Computed values

[r2SCAN+rVV10//rev-vdW-DF2] N2H4 adsorbed on Ru(0001) precovered with 5.9 O per nm², 1.02 nm² cell (remark: the same calculation in rev-vdW-DF2 missed its lab check on clean surfaces): change in adsorbate binding energy from the clean surface (positive = weakened, negative = strengthened) = -0.08 eV
[rev-vdW-DF2] MoO₂I₂ adsorbed on I-precovered Mo(110) with 5.3 I atoms per nm², in-plane cell area 1.12 nm² (remark: this method missed its lab check on clean surfaces; the layer rearranges into a higher form than its reference, and a lower one may exist; it may split as it lands): change in adsorbate binding energy from the clean surface (positive = weakened, negative = strengthened) = 3.06 eV